Calculated properties

MoO2(acac) adsorbed on Mo(110), acac: acetylacetonate by RPBE//rev-vdW-DF2 (remark: the same calculation in rev-vdW-DF2 missed its lab check) -> formation energy relative to Mo(s), CH4(g), H2O(g) and H2(g) 4.22 eV
OH-terminated amorphous SiO2 (4.1 OH nm⁻²), Sn atom (in a molecule with no bond to the surface; bonded to 4 N) of intact adsorbed Sn(NMe2)4, coverage = 0.69/nm2 by r2SCAN+rVV10 (remark: one small patch, and a learned potential made the glass; the surface is metastable, as it has a lower form; at best metastable, as a reacted form is lower) -> distance from Sn to its nearest bonded N neighbour 2.01 angstrom, largest bond length d(Sn–N) 2.10 angstrom, perpendicular height above the outermost heavy atom of the adsorbate-free substrate 2.0 angstrom
ordered Si0.5Ge0.5 (space group F-43m, #216), primary knock-on silicon atom, E_PKA = 15.7 eV, single run, coordination 4 Ge, 144-atom box, 0 K, recoil angle ≈3° to [111] and 3° to a PKA-to-neighbor bond vector, impact parameter b = 0.1 Å for Ge 2.4 Å ahead by r2SCAN molecular dynamics -> potential energy relative to the perfect crystal at 3.27 fs 1.01 eV, potential energy relative to the perfect crystal at 5.55 fs 3.45 eV, potential energy relative to the perfect crystal at 8.13 fs 8.12 eV, potential energy relative to the perfect crystal at 11.54 fs 12.32 eV, potential energy relative to the perfect crystal at 17.3 fs 4.36 eV, potential energy relative to the perfect crystal at 25.75 fs 1.52 eV
gaseous Rh(CO)(PMe3), name: carbonyl(trimethylphosphine)rhodium by ωB97X-D3(BJ) -> distance from the rhodium centre to a ligand carbon atom 1.899 angstrom, distance between Rh and P 2.339 angstrom, bond angle ∠(C–Rh–P) 179 °
Si(111), with one H on each top Si atom, then modified (H replaced by F: 7.8 per nm²), recoil ejection of F from the surface, kick along the outward normal to the F atom, which has 1 F-Si bond to the surface and is outermost, 1.15 nm² cell at 0 K by r2SCAN molecular dynamics (remark: this method missed its lab check on differences between elements' cohesive energies) -> recoil energy at the ejection threshold 6.67 eV, threshold recoil energy / frozen-atom removal energy 1.17
one Mo atom on free-standing monolayer 1H-MoSe2 with a vacancy of one Mo and three of its Se neighbours (cut from the upper face) by RPBE on r2SCAN+rVV10 geometries (remark: the same calculation in r2SCAN+rVV10 missed its lab check) -> binding energy at the most stable site, relative to the free atom (positive = bound) 6.07 eV, relative energy of the deepest site (zero: adatom on pristine sheet) -5.59 eV
clean W(110), reaction HfCl4 → HfCl3* + Cl* at a full inhibitor layer of thiophene (bound by thiophene → C4H4S*; 2.7 per nm²), less one molecule per cell,, slab cell with a surface area of 1.48 nm² by r2SCAN+rVV10 (remark: an unconfirmed saddle) -> reacting Hf-Cl distance at the transition state 3.81 angstrom, reacting Cl-W distance at the transition state 2.85 angstrom
a-InGaZnO4 (cooling rate 270 K/ps), Ga atom (bonded to 4 O; 3.17 Å from the defect) at interstitial H (charge -1; as H on metal; nearest metals In at 1.8 Å, Zn at 2.0 Å, Zn at 2.5 Å, Ga at 3.2 Å and Zn at 3.2 Å) by r²SCAN (remark: such values missed their lab check; a learned potential made the glass; usually not the lowest form at this charge; includes a lasting rearrangement of the glass) -> gallium-71 quadrupolar coupling C_Q 15.8 MHz, electric-field-gradient (EFG) asymmetry η 0.65
gaseous triisobutylaluminium (Al(iBu)3), Al atom (bonded to 3 C), isolated gas-phase molecule by r2SCAN on r2SCAN+rVV10 geometries -> ground-state q_Bader(Al) 2.22 e, Bader atomic charge q(Al) in the core-hole final state, hole charge counted 2.20 e
TiO2 in the rutile structure with Sc on 2 of the Ti sites and 1 O site left vacant in 8 formula units, lowest arrangement found, (110) film clamped to the lattice of RuO2, space group Imm2, the ideal rutile cell's axes a ≤ b, single domain at 0 K and fixed strain by LDA (remark: the same calculation in r2SCAN+rVV10 missed its lab check; for one orientation of the dopants; r2SCAN+rVV10 missed a lab check of how strain shifts anatase's soft mode; undoped rutile TiO2 comes out much too soft) -> out-of-plane induced polarization at 1 MV/cm (softer sense) 1.63 μC/cm2, stored energy density U (E = 1 MV/cm, out of plane, softer polarity) 0.81 J/cm³
ferroelectric orthorhombic hafnium oxide, Co interstitial by HSE06 (remark: a lower state may be missing; this method missed its lab check on levels) -> FWHM at 300 K of the luminescence from electron capture by a centre of charge +2 0.64 eV
gas-phase dissociative electron attachment e⁻ + Si(O)Me → SiMe⁻ + O by B2GP-PLYP-D3(BJ)//ωB97X-D3(BJ) (remark: not checked against measurements) -> 0 K thermochemical threshold energy 5.37 eV
MgRh6P4 (space group P-6m2, #187), r2SCAN-relaxed structure by PBEsol + Boltzmann transport with a constant mean free path (remark: not checked against measurements) -> three-axis average of the transverse orbital MR at a field-mean free path product of 100 T nm 2.8 %, three-axis average of the transverse orbital MR at a field-mean free path product of 1000 T nm 75 %, orbital Δρ_∥/ρ_0 averaged over three axes at Bℓ = 100 T·nm 1.5 %, orbital Δρ_∥/ρ_0 averaged over three axes at Bℓ = 1000 T·nm 23 %
single-atom Li on a suspended graphene monolayer with a 21.8° misorientation tilt grain boundary built from pentagons and heptagons, where the adatom comes to rest by r2SCAN+rVV10 -> QTAIM charge of Li 0.91 e, shortest Li-C distance 2.16 angstrom
β-Si3N4(0001) with 6.0 OH and 6.0 NH per nm², bis(tert-butylimido)bis(dimethylamido)molybdenum adsorbed, 1.50 nm² cell by HSE06-D3(BJ)//r2SCAN+rVV10 (remark: not checked against measurements; the slab has a lower form) -> molecular adsorption energy (negative if bound) -1.18 eV
wurtzite AlN alloyed with Ca and Hf at 25% and 25% of the cation sites, respectively, fully relaxed, single Al24Ca12Hf12N48 SQS by GGA-PBEsol (remark: the same calculation in r2SCAN+rVV10 missed its lab check) -> ε∞ (E ⊥ c) 5.68, optical dielectric constant along the c-axis 5.96
amorphous In-Ga-Zn oxide (In:Ga:Zn = 1:4:1), 102 O atoms, defect-free, quenched sample 1 by r²SCAN (remark: not checked against measurements; a learned potential made the glass) -> std dev of initial-state ΔBE(O 1s) over atomic sites 0.37 eV, minimum initial-state O 1s binding energy shift relative to the mean -0.86 eV, highest initial-state O 1s binding energy minus the mean for the same atoms 1.32 eV
supported cluster of 4 titanium atoms on bare β-Mo2N(001), most favorable lying-down configuration by GGA-PBEsol -> minimum Ti–Ti distance within the cluster 2.73 angstrom, minimum distance to surface N atoms 1.99 angstrom, Q_Bader of the cluster 2.48 e, Σm_Hirshfeld over the cluster atoms (spin only) 0.0 Bohr magnetons, cluster–support adhesion energy, E_adh (gas-phase cluster fixed in the adsorbed geometry as reference, positive for binding) 14.33 eV
P21/c HfO2 with 3.12% of the cations replaced by Ba, charge-balanced by O vacancies at 1.56% site concentration, epitaxially strained to the (001) plane of the polar phase at 0% biaxial strain, in its own lowest-energy orientation, single Hf31BaO63 SQS by r²SCAN (remark: not checked against measurements) -> ΔE relative to the polar Pca2_1 film -37.8 meV per formula unit
tetragonal germanium dioxide, missing Ge atom, charge -3, spin 1/2, about C1 symmetry, nucleus: Ge with 6 O at 1.74 to 1.97 Å, 1.91 Å from the atom with the most spin by HSE06 -> ⁷³Ge quadrupolar coupling constant 36.5 MHz, EFG asymmetry (V_xx − V_yy)/V_zz 0.19, Voronoi atomic spin population ρ -0.008 electrons, site-projected net spin of s character (PAW sphere) -0.004 electrons, integrated p spin density inside the atomic PAW sphere -0.008 electrons, d contribution to the site's PAW-sphere spin magnetisation -0.001 electrons
an isolated pair of neutral Ca and Br atoms, lowest electronic state found, spin-unrestricted by scalar-relativistic r2SCAN -> net number of unpaired spins at a separation of 2 Å 1, net number of unpaired spins at a separation of 2.2 Å 1
sublimation 1/2 In2(C6H12NO)2(Me)4(s) → InC8H18NO(g) (C6H12NO has SMILES CC([O-])=NC(C)(C)C), molecular crystal, space group P-1, hypothetical packing copied from the Al analogue by rev-vdW-DF2 (remark: this method missed its lab check on differences between like compounds) -> ZPE(gas) − ZPE(crystal) -3.4 kJ mol⁻¹
isolated Cr⁰–Cs⁰ atom pair, lowest state identified, atoms colliding head-on, vs. initial relative kinetic energy by scalar-relativistic r2SCAN (remark: not checked against measurements) -> closest-approach distance at 1 eV 2.330 angstrom, closest-approach distance at 3 eV 2.050 angstrom, closest-approach distance at 10 eV 1.730 angstrom, closest-approach distance at 30 eV 1.438 angstrom, closest-approach distance at 100 eV 1.128 angstrom, closest-approach distance at 300 eV 0.871 angstrom
gaseous WF5Cl, name: chloropentafluorotungsten by ωB97X-D3(BJ) -> zero-point energy correction 0.371 eV, lowest harmonic vibrational frequency 123 1/cm, harmonic wavenumber of the highest-frequency mode 764 1/cm
gas-phase dissociative ionization e⁻ + GeH(NMe2) → Ge(NMe2)⁺ + H + 2 e⁻ by r2SCAN-D4//ωB97X-D3(BJ) (remark: not checked against measurements) -> 0 K thermochemical threshold energy 9.44 eV
scandium trialuminide (Al3Sc) (space group Pm-3m, #221), migration of the O interstitial, p(O2) = 1 bar, dilute-solution approximation, compound formation neglected by PBEsol + harmonic transition-state theory on rescaled r2SCAN geometries and vibrations (remark: not checked against measurements; beyond the dilute limit, so only a formal value) -> log10 permeability in atoms/(m·s) at 100 °C 50.8, log10 permeability in atoms/(m·s) at 400 °C 36.1, log10 permeability in atoms/(m·s) at 800 °C 29.3
one oxygen atom incorporated on the molybdenum sublattice of tetragonal MoSi2 at 5.0 Å below the silicon-terminated (112) face, oxygen relaxes away from the ideal site by rev-vdW-DF2 (remark: this method missed its lab check on pure metals) -> O_Mo defect formation energy with chemical potentials from gas-phase H2O minus H2 for O and the elemental solid for Mo 3.63 eV
isolated system of two neutral selenium atoms, lowest state identified, spin-unrestricted SCF by scalar-relativistic Hartree-Fock (remark: unlike r2SCAN's) -> net number of unpaired spins at a separation of 0.5 Å 4
polar orthorhombic (Pca21) Hf0.5Zr0.5O2 with Sc on 6.25% of the cation sites and compensating vacancies on 1.56% of the O sites, (111) film at +1% biaxial strain, one quasi-random Hf15Zr15Sc2O63 cell, single domain, axis 1 the long one and 3 along the polarization as counted from fluorite by r2SCAN+rVV10 (remark: not checked against measurements) -> elastic modulus C11 352 GPa, elastic modulus C22 386 GPa, elastic modulus C33 388 GPa, elastic modulus C23 125 GPa, elastic modulus C13 102 GPa, elastic modulus C12 135 GPa
adsorbate-free α-Al2O3(0001), ordered monolayer of the carboxylic acid C3H6O2 (R-COOH → RCOO* + H*, R = ethyl, H* on a surface anion) by BEEF-vdW on rev-vdW-DF2 geometries (remark: this kind of calculation missed its lab check; at one density or more, a surface atom has sunk, which raises the work function, and another form may be as low) -> SAM packing density with the lowest energy per adsorbate (2.56 vs 3.41 vs 5.11) 2.56 molecules/nm²
SiH2OC(CH3)(CHC(CH3)(O)) adsorbed on Ir(211) by rev-vdW-DF2 (remark: a pose with a barely broken bond is lower; some starts fell apart, so it may be short-lived) -> q_Bader(ads) 0.34 e, work function change upon adsorption at one adsorbate per 1.09 nm² -0.91 eV, highest unscaled harmonic adsorbate frequency ω_max 3062 1/cm
polar orthorhombic (Pca21) ZrO2 with Gd on 12.5% of the cation sites, Si on 6.25% of the cation sites and compensating vacancies on 3.12% of the O sites, stress-free, one quasi-random Zr26Gd4Si2O62 cell by GGA-PBEsol (remark: not checked against measurements; the polar phase is strongly distorted) -> K_VRH 179 GPa, shear modulus G (VRH) 75 GPa